DFT results

revPBE+D3 gives cubic CdIn₂S₄ an energy of formation of -0.67 eV per atom.

HSE06 predicts that 8H hexagonal perovskite LiBa₄Ta₃O₁₂ has an energy of formation of -3.06 eV per atom.

r2SCAN+rVV10, corrected for spin-orbit coupling predicts that orthorhombic Th₂Se₅ (Pbcn) has an energy of formation of -1.79 eV per atom.

PBE predicts that Pd2ZrSn (Fm-3m) has an energy of formation of -0.73 eV per atom.